Simulation summary

BaRh3Sn2 (space group P6/mmm), -3% biaxial strain in the (11-20) plane, other dimensions held | HSE | theoretical band gap: 0.00 eV
Na$_2$MnF$_6$ (space group P$\bar{3}$1m, trigonal), AFM stacking of FM (10$\bar{1}$0) layers | GW (G0W0 from r²SCAN) | theoretical band gap: 7.16 eV